MoSeTe (Imm2), sheet, layer count 1 | r²SCAN+rVV10 | mean distance to the nearest neighbour 2.590 Å | height between the outermost atoms 3.635 Å | lattice constant a 3.421 Å | lattice constant b 5.913 Å
CaI$_{4}$Li$_{2}$ (C2/m), (110) surface plane, 13.0 Å thick film | HSE | mean distance to the nearest neighbour 2.767 Å | distance between the film's outermost nuclei 12.54 Å | shortest distance between two atoms 2.622 Å
PbSSeSn (P2$_{1}$/m), (010) surface plane, 4.2 Å thick film | HSE | mean distance to the nearest neighbour 2.674 Å | distance between the film's outermost nuclei 2.083 Å | shortest distance between two atoms 2.606 Å
FeRh2Ge, (100) film, about 8 Å thick (on the ordered crystal's own axes), with Ru for the outermost Fe | GGA-PBEsol | mean distance to the nearest neighbour 2.476 Å | height between the outermost atoms 6.378 Å | distance from a replaced site to the nearest atom of the rest of the film 2.492 Å
Co$_{2}$Se$_{2}$Tl (I4/mmm), (101) surface plane, 3.6 Å thick film | GGA-PBEsol | mean distance to the nearest neighbour 2.451 Å | distance between the film's outermost nuclei 3.042 Å | shortest distance between two atoms 2.237 Å
GaI$_{5}$Na$_{4}$ (C2/m), (110) surface plane, 8.6 Å thick film | HSE | mean distance to the nearest neighbour 3.028 Å | distance between the film's outermost nuclei 7.943 Å | shortest distance between two atoms 2.940 Å
Y2SnC (P63/mmc), (11-20) surface, 9.0 Å film | r²SCAN | mean distance to the nearest neighbour 2.533 Å | distance between the film's outermost nuclei 7.114 Å | shortest distance between two atoms 2.316 Å
Ba$_{5}$In$_{2}$Zn, (010) film, thickness t ≈ 7 Å (ordered-cell indices), Ca substitution at the outermost Ba sites | GGA-PBEsol | mean distance to the nearest neighbour 3.330 Å | height between the outermost atoms 5.519 Å | distance from a replaced site to the nearest atom of the rest of the film 3.109 Å
AuBaMg (P4/nmm), (101) surface plane, 11.9 Å thick film | r²SCAN | mean distance to the nearest neighbour 2.937 Å | distance between the film's outermost nuclei 10.84 Å | shortest distance between two atoms 2.647 Å
Br$_{2}$Cl$_{4}$K$_{2}$Ru (I4/mmm), (100) surface plane, 10.4 Å thick film | r²SCAN | mean distance to the nearest neighbour 2.594 Å | distance between the film's outermost nuclei 10.28 Å | shortest distance between two atoms 2.312 Å
Ga$_{5}$IrZr$_{3}$ (P$\bar{6}$2m), (10$\bar{1}$0) surface plane, 17.2 Å thick film | r²SCAN | mean distance to the nearest neighbour 2.618 Å | distance between the film's outermost nuclei 15.96 Å | shortest distance between two atoms 2.532 Å
LaNRhSi (P4/nmm), (100) surface plane, 7.9 Å thick film | r²SCAN | mean distance to the nearest neighbour 2.068 Å | distance between the film's outermost nuclei 6.163 Å | shortest distance between two atoms 1.767 Å
CoTi$_{3}$Zn$_{2}$ (P4/mmm), (110) surface plane, 8.5 Å thick film | r²SCAN | mean distance to the nearest neighbour 2.576 Å | distance between the film's outermost nuclei 6.655 Å | shortest distance between two atoms 2.390 Å
AgCoCu (C2/m), (001) surface plane, 13.5 Å thick film | r²SCAN | mean distance to the nearest neighbour 2.516 Å | distance between the film's outermost nuclei 12.40 Å | shortest distance between two atoms 2.455 Å
AcLaS$_{4}$, (010) film, thickness t ≈ 8 Å (ordered-cell indices), Sc substitution at the outermost Ac sites | GGA-PBEsol | mean distance to the nearest neighbour 2.447 Å | height between the outermost atoms 5.145 Å | distance from a replaced site to the nearest atom of the rest of the film 2.439 Å
NbPd, (101) film, approximately 9 Å thick, {111} in cubic notation, with tantalum replacing the outermost niobium | GGA-PBEsol | mean distance to the nearest neighbour 2.741 Å | height between the outermost atoms 6.866 Å | distance from a replaced site to the nearest atom of the rest of the film 2.723 Å
Au$_{6}$Ca$_{2}$Sb (P$\bar{3}$m1), (10$\bar{1}$0) surface plane, 11.0 Å thick film | r²SCAN | mean distance to the nearest neighbour 2.806 Å | distance between the film's outermost nuclei 9.518 Å | shortest distance between two atoms 2.663 Å
CaPtZn$_{3}$ (Cmcm), (110) surface plane, 15.4 Å thick film | r²SCAN | mean distance to the nearest neighbour 2.596 Å | distance between the film's outermost nuclei 13.42 Å | shortest distance between two atoms 2.444 Å
AgAu$_{2}$Zn (R$\bar{3}$m), (11$\bar{2}$0) surface plane, 8.6 Å thick film | r²SCAN | mean distance to the nearest neighbour 2.666 Å | distance between the film's outermost nuclei 7.212 Å | shortest distance between two atoms 2.584 Å
CoFe$_{2}$ (P$\bar{6}$m2), (11$\bar{2}$0) surface plane, 6.1 Å thick film | GGA-PBEsol (remark: doubtful) | mean distance to the nearest neighbour 2.340 Å | distance between the film's outermost nuclei 5.132 Å | shortest distance between two atoms 2.315 Å
Ca4AlSn3 (I4/mcm), (101) surface, 5.3 Å film | r²SCAN | mean distance to the nearest neighbour 2.997 Å | distance between the film's outermost nuclei 4.403 Å | shortest distance between two atoms 2.731 Å
Mg2NbIr (F-43m), (110) surface, 9.0 Å film | r²SCAN | mean distance to the nearest neighbour 2.652 Å | distance between the film's outermost nuclei 8.910 Å | shortest distance between two atoms 2.510 Å
CuGa$_{2}$Te$_{4}$ (I$\bar{4}$2m), (101) surface plane, 10.3 Å thick film | r²SCAN | mean distance to the nearest neighbour 2.559 Å | distance between the film's outermost nuclei 9.412 Å | shortest distance between two atoms 2.498 Å
Co$_{3}$Cu$_{3}$Ni (I4mm), (100) surface plane, 6.2 Å thick film | GGA-PBEsol | mean distance to the nearest neighbour 2.385 Å | distance between the film's outermost nuclei 4.926 Å | shortest distance between two atoms 2.314 Å